Computed values

At the SevenNet-l3i5 (machine-learned potential) level, ordered Cd0.6Zn0.4S [I4/mmm] shows a heat of formation of -0.47 eV atom⁻¹.
According to r²SCAN+rVV10, Mo3S8Ti [P-6m2] has a heat of formation of -1.15 eV atom⁻¹.
At the PBE level, HgMnSi [F-43m] (remark: not the ground state) shows a heat of formation of 0.57 eV atom⁻¹.
According to PBE, ordered Mg0.75Cd0.25F2 [P2/m] has a heat of formation of -3.26 eV atom⁻¹.
At the r2SCAN level, LaSc2N3 [P-3m1] (remark: doubtful: it includes the strain energy of another functional's geometry) shows a heat of formation of -1.79 eV atom⁻¹.
At the PBE+D3(BJ) level, Ca3BiTaO7 [I4mm] shows a heat of formation of -2.42 eV atom⁻¹.
At the LDA level, B2CoFe2Pt [Fmm2] shows a heat of formation of -0.23 eV atom⁻¹.
At the PBE+U level, Cs3Ge2O7V [C2/c] shows a heat of formation of -2.19 eV atom⁻¹.
According to LDA, ReS2Se2Sn [P3m1] (remark: doubtful: it includes the strain energy of another functional's geometry) has a heat of formation of -0.16 eV atom⁻¹.
At the PBE+D3 level, Ag2CuIn3Sn2 [Pm] (remark: doubtful: it includes the strain energy of another functional's geometry) shows a heat of formation of 0.02 eV atom⁻¹.
According to r2SCAN, Cu5Ni [P-3m1] (remark: doubtful: it includes the strain energy of another functional's geometry) has a heat of formation of 0.01 eV atom⁻¹.
At the LDA level, N2TaV [P3m1] (remark: doubtful: it includes the strain energy of another functional's geometry) shows a heat of formation of -1.30 eV atom⁻¹.
At the PET-OMat-S (machine-learned potential) level, Ni3AuCu2Sn2 [Pm] shows a heat of formation of -0.07 eV atom⁻¹.
According to LDA, LaO3Sc [P3m1] (remark: doubtful: it includes the strain energy of another functional's geometry) has a heat of formation of -3.65 eV atom⁻¹.
According to PBEsol, PdCrO2 [C2/m] (remark: doubtful: it includes the strain energy of another functional's geometry) has a heat of formation of -1.47 eV atom⁻¹.
At the SevenNet-0 (machine-learned potential) level, ordered CuMnAs0.5Sb0.5 [P21/m] shows a heat of formation of 0.02 eV atom⁻¹.
According to PBEsol, Co2Rh2Ru [I4/mmm] has a heat of formation of 0.06 eV atom⁻¹.
According to optB88-vdW, ordered MoS1.25Se0.75 [P3m1] (remark: doubtful: it includes the strain energy of another functional's geometry) has a heat of formation of -0.89 eV atom⁻¹.
According to WC, Sr2PbTiO6 [I4/m] (remark: doubtful: it includes the strain energy of another functional's geometry) has a heat of formation of -2.47 eV atom⁻¹.
At the SevenNet-l3i5 (machine-learned potential) level, RbLaTi2S6 [P4/mmm] shows a heat of formation of -1.43 eV atom⁻¹.
According to MACE-MPA-0 (machine-learned potential), FeS4Sb [Cmmm] has a heat of formation of -0.06 eV atom⁻¹.
At the PBE level, HfZrSi4 [F222] shows a heat of formation of -0.54 eV atom⁻¹.
At the PW91 level, Cl6InK2Li [P4/mmm] (remark: doubtful: it includes the strain energy of another functional's geometry) shows a heat of formation of -1.59 eV atom⁻¹.
At the r2SCAN level, Al4C4Hf [P-3m1] (remark: doubtful: it includes the strain energy of another functional's geometry) shows a heat of formation of -0.45 eV atom⁻¹.
At the r2SCAN level, AuSn [Pm-3m] shows a heat of formation of 0.07 eV atom⁻¹. Experimentally, AuSn (hexagonal, P63/mmc) has a formation enthalpy of -30.5 kJ/mol (298 K).
At the PET-OMAD-S (machine-learned potential) level, C4Nb3Ti3 [P3m1] shows a heat of formation of -0.61 eV atom⁻¹.
At the optB88-vdW level, AsBrCa2 [P-6m2] shows a heat of formation of -1.56 eV atom⁻¹.
At the rVV10 level, B2NP [P-3m1] shows a heat of formation of -0.21 eV atom⁻¹.
According to PET-MAD-S 1.6 (machine-learned potential), As2CdPt [R3m] has a heat of formation of 0.01 eV atom⁻¹.
At the PBEsol level, Pb4S2SeTe [P3m1] shows a heat of formation of -0.33 eV atom⁻¹.
At the AM05 level, Ta3VSe10 [Amm2] shows a heat of formation of -0.29 eV atom⁻¹.
According to SevenNet-l3i5 (machine-learned potential), HgMgSe2 [P3m1] (P3m1 order with 12% unlike pairs) has a heat of formation of -0.72 eV atom⁻¹.